First-principles data

Within r2SCAN, the (100) face of calcium tungstate (I41/amd) (O-terminated, with CaWO2 beneath) is found to have an outer atoms move out from slab middle (O) of -0.08 Å.
The (100) surface of CoAl4B2O10 (P21/c) (ending in half a plane of Co over O) was studied in r²SCAN+U, where its outer atoms move out from slab middle (Co) equals -0.14 Å.
Within r2SCAN, the (10-10) face of BaLi4 (P63/mmc) (terminated by 2 Ba, with 4 Li beneath) is found to have an outer atoms move out from slab middle (Ba) of -0.17 Å.
Within r2SCAN, the (011) face of Sr3Ge2B6O16 (P-1) (O-terminated, with SrO beneath) is found to have an outer atoms move out from slab middle (O) of -0.05 Å.
The (10-10) surface of SmRhIn (P-62m) (ending in Sm over Rh) was studied in r2SCAN, where its outer atoms move out from slab middle (Sm) equals -0.22 Å.
The (10-10) face of Fe6Ge2B (P-62m) (Fe-terminated, with Ge beneath) was studied in r2SCAN, where its outer atoms move out from slab middle (Fe) equals -0.15 Å.
Within r2SCAN, the (110) face of RhTi2 (I4/mmm) (RhTi2-terminated, with RhTi2 beneath) is found to have an outer atoms move out from slab middle (Ti) of -0.03 Å and an outer atoms move out from slab middle (Rh) of -0.11 Å.
Within r²SCAN+U, the (11-2) face of V2CrKO7 (P2/c) (terminated by half a plane of O, with half a plane of O and O beneath) is found to have an outer atoms move out from slab middle (O) of -0.02 Å.
Within r2SCAN, the (001) surface of Ba2CuWO6 (I4/mmm) (ending in half a plane of Ba over O) is found to have an outer atoms move out from slab middle (Ba) of -0.40 Å.
Within r²SCAN+U, the (1-11) face of MoAgF6 (P-1) (F-terminated, with 2 F beneath) is found to have an outer atoms move out from slab middle (F) of 0.12 Å.
The (10-10) face of SnRhTm (P-62m) (terminated by half a plane of SnRhTm, with Sn beneath) was studied in r2SCAN, where its outer atoms move out from slab middle (Rh) equals -0.25 Å, its outer atoms move out from slab middle (Sn) equals 0.09 Å and its outer atoms move out from slab middle (Tm) equals -0.40 Å.
Within r2SCAN, the (0001) face of InPt2La (P63/mmc) (terminated by half a plane of In, with Pt beneath) is found to have an outer atoms move out from slab middle (In) of -0.05 Å.
The (0001) surface of As2Te2Se (R-3m) (ending in Te over As) was studied in r²SCAN+rVV10, where its outer atoms move out from slab middle (Te) equals -0.02 Å.
The (001) face of Ru4Si3 (Pnma) (RuSi-terminated, with RuSi and Ru beneath) was studied in r2SCAN, where its outer atoms move out from slab middle (Si) equals -0.14 Å and its outer atoms move out from slab middle (Ru) equals -0.31 Å.
Within r2SCAN, the (11-1) face of Al2Ge2O7 (C2/c) (terminated by 2 O, with AlO beneath) is found to have an outer atoms move out from slab middle (O) of -0.01 Å.
Within r2SCAN, the (100) surface of K3CaHP2O8 (C2/m) (ending in O over K) is found to have an outer atoms move out from slab middle (O) of -0.16 Å.
Within r²SCAN+rVV10, the (001) face of Pb4AgO4Cl (P4/n) (terminated by half a plane of Cl, with 4 Pb beneath) is found to have an outer atoms move out from slab middle (Cl) of -0.19 Å.
The (10-2) surface of SrCo(CO3)2 (P-1) (ending in O over O and SrCoC2O2) was studied in r²SCAN+U, where its outer atoms move out from slab middle (O) equals -0.28 Å.
The (10-10) face of ω-tungsten diboride (terminated by half a plane of B, with W2B3 beneath) was studied in r2SCAN, where its outer atoms move out from slab middle (B) equals -0.12 Å.
The (100) face of Ca2Al(SO4)2ClF2·4H2O (I4/m) (terminated by 2 H (out of O2H2), with O, 2 O (out of O2H2) and 2 H beneath) was studied in r2SCAN, where its outer atoms move out from slab middle (H) equals -0.77 Å.
The (101) face of ordered Cd0.5Zn0.5Te0.25Se0.75 (C2) (ZnSe-terminated, with Cd2TeSe beneath) was studied in r²SCAN+rVV10, where its outer atoms move out from slab middle (Zn) equals -0.53 Å and its outer atoms move out from slab middle (Se) equals 0.13 Å.
The (0001) face of BiSiTe3 (R-3) (terminated by 3 Te, with Si beneath) was studied in r²SCAN+rVV10, where its outer atoms move out from slab middle (Te) equals 0.01 Å.
The (11-2) face of Ba6TeSe2S3 (C2/m) (Ba-terminated, with Ba4TeSe2S3 beneath) was studied in r²SCAN+rVV10, where its outer atoms move out from slab middle (Ba) equals 0.01 Å.
The (210) face of Sr3NF3 (Pm-3m) (terminated by half a plane of SrF2, with Sr2NF beneath) was studied in r2SCAN, where its outer atoms move out from slab middle (Sr) equals -0.08 Å.
Within r2SCAN, the (110) face of Zr5BN4 (I4/m) (ZrN-terminated, with ZrN and ZrB beneath) is found to have an outer atoms move out from slab middle (Zr) of -0.12 Å and an outer atoms move out from slab middle (N) of -0.09 Å.
The (101) face of Al21Pd8 (I41/a) (Al-terminated, with PdAl2 beneath) was studied in r2SCAN, where its outer atoms move out from slab middle (Al) equals -0.40 Å.
Within r2SCAN, the (20-1) face of Ga2PdMg2 (C2/m) (Mg-terminated, with MgGa beneath) is found to have an outer atoms move out from slab middle (Mg) of -0.25 Å.
The (101) face of tetragonal molybdenum monoboride (Mo-terminated, with B and Mo beneath) was studied in r2SCAN, where its outer atoms move out from slab middle (Mo) equals -0.17 Å.
The (11-1) face of PtCu2Er2Ba3O10 (C2/m) (O-terminated, with BaCu beneath) was studied in r2SCAN, where its outer atoms move out from slab middle (O) equals -0.05 Å.
Within r²SCAN+rVV10, the (010) face of BiSr2GeS5 (Cmc21) (S-terminated, with Bi beneath) is found to have an outer atoms move out from slab middle (S) of -0.15 Å.
The (01-12) face of Mo6YbSe8 (R-3) (Se-terminated, with half a plane of Se and Mo beneath) was studied in r2SCAN, where its outer atoms move out from slab middle (Se) equals 0.14 Å.
Within r2SCAN, the (001) face of beryllium diphosphide (C2/c) (BeP-terminated, with 2 P beneath) is found to have an outer atoms move out from slab middle (P) of 0.03 Å and an outer atoms move out from slab middle (Be) of -0.30 Å.